Simulation summary

| Crystal | Functional | Nb-I bond length in the first product (bond formed by the reaction) [Å] | Nb–I Mayer bond order in the first product (new bond) | Hirshfeld charge of Nb in the first product [e] | Interatomic distance R(H-Cl) of the newly created bond in the second product [Å] | H–Cl Mayer bond order in the second product (new bond) |
|---|---|---|---|---|---|---|
| protonolysis reaction NbCl₄I(g) + HI(g) → NbCl₃I₂(g) + HCl(g) | ωB97X-D3(BJ) | 2.60 | 1.27 | 0.61 | 1.28 | 0.99 |